r2SCAN+rVV10 run on GaBeCuSe₃ (I4̄2d) finished: elastic shear modulus = 38 GPa, Young's modulus = 98 GPa
r2SCAN meta-GGA run on MnAg₂SiSe₄ (Pmn2₁) finished: elastic shear modulus = 14 GPa, Young's modulus = 38 GPa
r2SCAN meta-GGA run on La₄P₃Br (Cmmm) finished: elastic shear modulus = 40 GPa, Young's modulus = 101 GPa
r2SCAN meta-GGA run on Co₉EuSi₂ (I4₁/amd) finished: elastic shear modulus = 59 GPa, Young's modulus = 155 GPa